Calculated properties

crystal; case; functional; remark; length of the new germanium–hydrogen bond in the reaction product [Å]
Ge(111):H (1 H per top Ge); etch step (*Ge)SiHF2 + HF(g) + H2O(g) → *GeH + H2O(g) + SiHF3(g) (HF breaking the last Si-Ge back bond, with H2O as the proton's relay), 1.25 nm² surface cell; r2SCAN+rVV10; other bonds change too; 1.54